Calculated properties

compound & symmetry & method & result \\
\hline
TiTa₅Fe₆ & No. 71 & r²SCAN & mean Ti Bader volume 9.8 Å3; mean Ta Bader volume 14.7 Å3; mean Fe Bader volume 14.4 Å3 \\
Rb2SbBr6 & Fm-3m & r²SCAN+rVV10 & mean Rb Bader volume 29.3 Å3; mean Sb Bader volume 17.3 Å3; mean Br Bader volume 37.1 Å3 \\
Er₂Rh₃Ge & No. 166 & r²SCAN & mean Er Bader volume 15.1 Å3; mean Rh Bader volume 19.3 Å3; mean Ge Bader volume 15.4 Å3 \\
ScCo₆Ge₆ & No. 44 & r²SCAN & mean Sc Bader volume 10.3 Å3; mean Co Bader volume 11.4 Å3; mean Ge Bader volume 14.7 Å3 \\
Ti₅VCo₄ & No. 123 & r²SCAN & mean Ti Bader volume 10.5 Å3; mean V Bader volume 16.7 Å3; mean Co Bader volume 17.0 Å3 \\
Na₆Br₅Cl & No. 12 & r²SCAN+rVV10 & mean Na Bader volume 9.4 Å3; mean Br Bader volume 41.3 Å3; mean Cl Bader volume 36.5 Å3 \\
BaIrGa & No. 129 & r²SCAN+rVV10 & mean Ba Bader volume 31.9 Å3; mean Ir Bader volume 22.6 Å3; mean Ga Bader volume 23.9 Å3 \\
LaY₂Mg₃Ir₂Pt & No. 38 & r²SCAN & mean La Bader volume 22.1 Å3; mean Y Bader volume 16.2 Å3; mean Mg Bader volume 7.0 Å3; mean Ir Bader volume 37.1 Å3; mean Pt Bader volume 42.1 Å3 \\
SrAu3Sb2 & P-1 & r²SCAN+rVV10 & mean Sr Bader volume 19.4 Å3; mean Au Bader volume 24.1 Å3; mean Sb Bader volume 26.4 Å3 \\
TlAgAcBr₅ & No. 15 & r²SCAN+rVV10 & mean Tl Bader volume 32.8 Å3; mean Ag Bader volume 23.9 Å3; mean Ac Bader volume 25.6 Å3; mean Br Bader volume 40.4 Å3 \\
LiGeBr₃ & No. 161 & r²SCAN+rVV10 & mean Li Bader volume 3.9 Å3; mean Ge Bader volume 19.9 Å3; mean Br Bader volume 37.5 Å3 \\
C₁₀H₈Cl₂CuN₂ & No. 15 & r²SCAN+rVV10 & mean N Bader volume 12.7 Å3; mean H Bader volume 6.0 Å3; mean Cu Bader volume 11.3 Å3; mean C Bader volume 10.0 Å3; mean Cl Bader volume 30.8 Å3 \\